Simulation summary

With DFT-r2SCAN, we obtain for amorphous Al0.51Si0.49O1.425N0.213 (remark: a learned potential made the glass) a static relative permittivity εr of 6.49.

Calculations on amorphous Hf0.54La0.46O1.423N0.232 with DFT-r2SCAN (remark: a learned potential made the glass) yield a static relative permittivity εr of 22.3.

Calculations on amorphous Ge31Sb7Te32Se30 with r2SCAN with HSE06's shift (remark: a learned potential made the glass) yield an optical constant n at 1550 nm of 3.580.

Calculations on amorphous 67.5TiO2–20.5Ta2O5–12ZrO2 (mol%) with r2SCAN+rVV10 (remark: a learned potential made the glass) yield a volumetric mass density of 5.644 g/cm3, an E-modulus of 109 GPa, a cation coordination number (mean) of 5.72, an average bond distance of 1.966 Å and a ΔEf of -3.22 eV per atom.

Calculations on amorphous Ge41Sb19Te27Se13 with r2SCAN with HSE06's shift (remark: a learned potential made the glass; this method failed a lab check: Tauc gap, between like materials) yield a calculated Tauc optical gap of 0.462 eV.

With r2SCAN+rVV10, we obtain for amorphous C48Si28N24 (2.701 g/cm3) (remark: a learned potential made the glass) an E-modulus of 255 GPa, an average number of nearest neighbors per atom of 3.39, an average bond distance of 1.686 Å, a ΔEf of -0.0952 eV per atom and a hydrostatic pressure of -0.91 GPa.

With r2SCAN+rVV10, we obtain for amorphous 53.8ZnO–25Ga2O3–21.2SnO2 (mol%) (remark: a learned potential made the glass) a volumetric mass density of 5.555 g/cm3, an E-modulus of 104 GPa, a cation coordination number (mean) of 4.59, an average bond distance of 1.964 Å and a ΔEf of -1.78 eV per atom.

Calculations on amorphous Zr54La46 oxynitride with 11% N with DFT-r2SCAN (remark: a learned potential made the glass) yield a static relative permittivity εr of 25.9.

Calculations on amorphous Ge29Te41S23Se7 with r2SCAN with HSE06's shift (remark: a learned potential made the glass; this method failed a lab check: Tauc gap, between like materials) yield a calculated Tauc optical gap of 0.825 eV.

Calculations on amorphous Ge38As31Te31 with r2SCAN with HSE06's shift (remark: a learned potential made the glass; this method failed a lab check: Tauc gap, between like materials) yield a calculated Tauc optical gap of 0.282 eV.

Calculations on amorphous In8Se61S31 with r2SCAN+rVV10 (remark: a learned potential made the glass) yield a volumetric mass density of 3.799 g/cm3, an E-modulus of 14.1 GPa, an average number of nearest neighbors per atom of 2.30, an average bond distance of 2.371 Å and a ΔEf of -0.0135 eV per atom.

With r2SCAN+rVV10, we obtain for amorphous Al40Hf38Y22 oxide (remark: a learned potential made the glass) a volumetric mass density of 6.415 g/cm3, an E-modulus of 146 GPa, a cation coordination number (mean) of 5.78, an average bond distance of 2.070 Å and a ΔEf of -3.58 eV per atom.

With DFT-r2SCAN, we obtain for amorphous Hf76Si24 oxide (remark: a learned potential made the glass) a static relative permittivity εr of 14.7.

Calculations on amorphous 37Ta2O5–34.2HfO2–28.8ZrO2 (mol%) with DFT-r2SCAN (remark: a learned potential made the glass) yield a static relative permittivity εr of 19.2.

Calculations on amorphous Ge32Te53Se15 with r2SCAN+rVV10 (remark: a learned potential made the glass) yield a volumetric mass density of 5.230 g/cm3, an E-modulus of 21.9 GPa, an average number of nearest neighbors per atom of 2.68, an average bond distance of 2.608 Å and a ΔEf of 0.00283 eV per atom.

Calculations on amorphous Ta69Zn31 oxide with r2SCAN+rVV10 (remark: a learned potential made the glass) yield a volumetric mass density of 7.472 g/cm3, an E-modulus of 104 GPa, a cation coordination number (mean) of 5.40, an average bond distance of 1.982 Å and a ΔEf of -2.74 eV per atom.